Computed values

clean (10-10) surface of GaN, surface Ga atom (bonded to 3 N, and to C of the adsorbate; 0.2 Å above the adsorbate-free surface's top heavy atom) beside reacted SiMe3Cl (split into C2H6ClSi (on Ga and N) and CH3 (on Ga)), surface coverage 1.01 nm⁻² / r2SCAN on r2SCAN+rVV10 geometries (remark: other products may be lower) / Bader charge of Ga (ground state): 1.50 e / Bader charge of Ga (with the core hole, counting its charge): 1.79 e
monoclinic HfO2 (space group P21/c), interstitial Ir, charge +3, atom: Hf with 7 O at 2.03 to 2.29 Å and 1 Ir at 2.60 Å, 2.6 Å from the defect / PBEsol ΔSCF on r2SCAN geometries (remark: such values missed their lab check, which had only other elements; the frozen core may make Hf's shifts 10 to 20% too large) / core-level Hf 4f binding-energy shift (relative to the perfect crystal): 0.42 eV
B- and P-doped silica glass with B:P:Si = 3:2:14 (simulated as Si28B6P4O75), one H2 molecule, most stable site in a single supercell, center 2.98 Å from the nearest unperturbed host atom, shortest guest–host distance d(H–O) = 2.73 Å / rev-vdW-DF2 on r2SCAN+rVV10 geometries (remark: not checked against measurements; the glass is a bond-switching model) / solution energy (from the free gas, negative if bound): -0.14 eV
Pt(CH3)3* → Pt(CH3)2* + CH3* on Si-terminated PtSi(011) (b < a < c) / RPBE//rev-vdW-DF2 (remark: this method puts whole depositions too far uphill; a pose with a barely broken bond is lower) / reaction energy (each species adsorbed separately): -1.74 eV
the aqueous oxidation of the Si-Si bond of Si(SiH3)(OH)F-SiH3 (a cluster model of silicon) by H2O2, 3 further explicit waters, etchant at 1 mol/L, multistep oxidation / LC-ωPBE-D3(BJ)/SMD//B3LYP-D4 (remark: this method missed its lab check) / Gibbs energy barrier at 25 °C (largest rise from the reactants or any minimum reached first): 112.8 kJ/mol / log10 of the Eyring rate per bond in s⁻¹ (25 °C, 1 mol/L of etchant): -7.0
bare Mo(110), reaction Mo(CO)6 → Mo(CO)5* + CO*, 1.12 nm² cell / rev-vdW-DF2//r2SCAN+rVV10 (remark: r2SCAN+rVV10 missed its lab check on barriers; a higher saddle may lie on the way; the adsorbed molecule has a nearly broken bond) / activation barrier (from the adsorbed state): 0.15 eV
CH2C(C)CC(CH)CH* on Ru(10-15) / optB88-vdW//rev-vdW-DF2 (remark: the same calculation in rev-vdW-DF2 missed its lab check) / formation energy (against CH4(g) and H2(g)): 7.35 eV
MoSi2 (space group I4/mmm), C11b phase, tensile loading in the [001] direction at a fixed hydrostatic pressure of −2 GPa, remaining stresses relaxed, stress and strain measured from the hydrostatically loaded crystal / r2SCAN (remark: past the first instability in r2SCAN) / strain enthalpy (at 10% tensile strain): 151.5 meV/atom / strain enthalpy (at 12.5% tensile strain): 217.4 meV/atom / strain enthalpy (at 15% tensile strain): 287.6 meV/atom / strain enthalpy (at 17.5% tensile strain): 359.8 meV/atom / strain enthalpy (at 20% tensile strain): 431.7 meV/atom / strain enthalpy (at 22.5% tensile strain): 501.0 meV/atom
(01-12) GaF3 with one additional GaF3 unit, reaction Ga(acac)2* + F* + Sn(acac)2(g) → Ga(acac)3* + SnF(acac)(g) at the added Ga atom (originally bonded to 6 F), 2.01 nm^2 surface supercell / HSE06-D3(BJ)//r2SCAN+rVV10 (remark: not checked against measurements; a state may be metastable; crowded by its periodic images) / reaction energy of the ligand's uptake: 0.43 eV
NO-covered Al-terminated γ-TiAl(110), cell cross-section 1.37 nm^2 / rev-vdW-DF2 (remark: at best metastable in rev-vdW-DF2; the program warned about an electronic state) / work function (11.7 per nm²): 5.81 eV
Mg/Ta co-substituted wurtzite AlN with cation-site fractions of 4.17% Mg and 2.08% Ta, zero stress, one Al45Mg2TaN48 SQS supercell, coherent switching path through the planar layered-hexagonal structure / r2SCAN+rVV10 (remark: this method missed its lab check; real films switch at far lower fields) / intrinsic coercive field from the path's steepest slope (forward): 27.4 MV/cm / intrinsic coercive field from the path's steepest slope (backward): 27.4 MV/cm
V_O in a-Ga-Zn-O (Ga:Zn = 1:1), 162-atom supercell, sample 8 / HISS + transition-state theory with r2SCAN prefactors (remark: a learned potential made the glass; not checked against measurements) / activation energy of the defect's diffusivity (charge +2, 100 to 400 °C): 2.53 eV / log10 of the diffusivity's Arrhenius prefactor in cm²/s (charge +2, 100 to 400 °C): 0.3
bare W(110) vs. amorphous Si3N4, NH2 and NH densities 4.3 and 4.3 nm⁻², initial uptake of bis(tert-butylimido)bis(dimethylamido)molybdenum with no inhibitor, at 10 Pa precursor / transition-state theory on r2SCAN+rVV10 (no better than guessing on published processes) (remark: this method missed its lab check on sticking probabilities; first steps on ideal surfaces, not a film's selectivity; one patch of a glass that a learned potential made; the slab has a lower form; this approach missed its lab check on selectivity; uptake on W(110) may be too high) / log10 of the uptake rate on W(110) over that on Si3N4 (150 °C): 4.6 / log10 of the uptake rate on W(110) over that on Si3N4 (250 °C): 5.5 / log10 of the uptake rate on W(110) over that on Si3N4 (350 °C): 6.0
h-BN-like GaN with 8.33% B substitution on the cation sublattice, layers constrained to be planar, +1% biaxial strain relative to the wurtzite phase's (0001) plane, one Ga44B4N48 SQS cell / r2SCAN+rVV10 / volume per cation site: 21.95 Å³ / c/a ratio: 1.612 / mean in-plane stress (positive if tensile): -8.1 GPa
surface decomposition of CH3C(CH2)OH* to CH3C(CH)OH* + H* on the Al termination of RuAl(100) / r2SCAN+rVV10//rev-vdW-DF2 (remark: the same calculation in rev-vdW-DF2 missed its lab check) / activation barrier from the adsorbed reactant: 1.65 eV / energy of the transition state relative to the gas-phase reactant: 0.38 eV
amorphous In-Ga-Zn oxide (In:Ga:Zn = 2:2:1), O atom (bonded to 1 In, 2 Ga and 1 Zn at 1.89 to 2.45 Å), defect-free, quenched sample 4 / LAK on r2SCAN geometries (remark: such values missed their lab check; a learned potential made the glass) / quadrupole coupling C_Q of ¹⁷O: 3.57 MHz
Si vacancy with added H near the interface of SiO2 on the polar faces of 4H-SiC, 3.2 Å into the 4H-SiC from its (0001) silicon-face interface with SiO2 (interface 1) / HSE06 (remark: one site in one model; the defect moves or rebonds away from this site) / net spin moment (charge state +1): 0.00 μB / length of the H atom's shortest bond, to C (charge state +1): 1.084 Å / intrinsic atomic orbital (IAO) charge of the H atom (charge state +1): 0.13 e
beta-Si3N4 (space group P6_3/m), antimony incorporated on the silicon sublattice, μ_tot(q = 0) = 1 μB, μ_tot(q = -1) = 0 μB, q = 0 in a metastable atomic configuration / HISS + one-dimensional multiphonon theory with HSE06 coupling (remark: it has rearranged away from the named sites; one charge is never the lowest (negative U); from an extrapolated curve; other routes probably dominate; near or past the s-wave limit, so it only shows fast capture; such values missed their lab check badly, and real capture can be far faster) / direct multiphonon capture cross-section at 300 K (hole capture at charge -1): 2.1e-16 cm²
pair of neutral Fe and Rb atoms in vacuum, lowest state found, E(AB) − E(A) − E(B) / scalar-relativistic PBE0 (remark: not checked against measurements) / interaction energy (2 Å apart): 1.789 eV / interaction energy (2.2 Å apart): 0.731 eV / interaction energy (2.4 Å apart): 0.144 eV / interaction energy (2.6 Å apart): -0.191 eV
HfCp2Me2 adsorbed on W(110), with half a layer of O in threefold hollows (2×1), associative (non-dissociative) adsorption at 0.88 nm⁻² / r2SCAN+rVV10 (remark: at best metastable, as a reacted form is lower in r2SCAN+rVV10) / deformation energy of the surface: 0.15 eV / deformation energy of the adsorbate: 1.42 eV / interaction energy of the deformed adsorbate and surface: -2.91 eV / nonlocal dispersion term of the adsorption energy: -0.80 eV
ZrO2 in the tetragonal P42/nmc structure with Ca replacing 3.12% of the cations, charge-balanced by vacancies on 1.56% of the O sites, epitaxially strained to the (001) plane of the polar phase at -2% biaxial strain, in its own lowest-energy orientation, single Zr31CaO63 SQS / r2SCAN+rVV10 / mean Born effective charge of Ca: 2.55 e / mean Born effective charge of Zr: 5.44 e / mean Born effective charge of O: -2.72 e
methyl-functionalized amorphous SiO2 (model of SiOCH) with 2.8 Si-CH3/nm² and 1.4 OH/nm², reaction O-[C3H9Si]* + RuCp2 → O-Ru(C5H5)* + [C3H9Si]C5H5 (RuCp2 = bis(cyclopentadienyl)ruthenium) at a full inhibitor layer of (dimethylamino)trimethylsilane (bound by SiMe3(NMe2) + H* → SiC3H9* + C2H7N; 0.7 per nm²), surface cell area 1.45 nm², p = 10 Pa / transition-state theory on r2SCAN+rVV10 (remark: not checked against measurements; a higher saddle may lie on the way; from a constrained structure, not a true saddle; one patch of a glass that a learned potential made; the slab may have a lower form; with estimated vibrations) / log10 of the prefactor of the reaction from the adsorbed state in s⁻¹ (250 °C): 12.0 / log10 of the rate constant of the reaction from the adsorbed state in s⁻¹ (250 °C): -21.4
amorphous Ga-Zn oxide (Ga:Zn = 5:1), O atom (neighbours Ga at 1.81 Å (which has 4 O), Ga at 1.86 Å (5 O), Ga at 2.29 Å (4 O); 2.44 Å from the defect) at interstitial H (charge -1; as H on metal; nearest metals Zn at 1.7 Å, Ga at 1.7 Å, Zn at 3.1 Å, Ga at 3.2 Å and Zn at 3.2 Å) / LAK ΔSCF on r2SCAN geometries (remark: not checked against measurements; a learned potential made the glass; usually not the lowest form at this charge; includes a lasting rearrangement of the glass; without the cell's charged background, about 0.2 eV higher per unit of positive charge) / core-level O 1s binding-energy shift (relative to its element's mean in the defect-free film): -0.55 eV
Si (space group Fd-3m), Si-site In at the (111) ISF, charge 0, carrier retained (heavily doped case), bulk site taken as zero / PBEsol on rescaled r2SCAN geometries (VASP) (remark: not checked against measurements) / site energy (0.4 Å from the fault's middle, in hexagonal stacking): -0.177 eV / site energy (2.8 Å from the fault's middle, in hexagonal stacking): -0.120 eV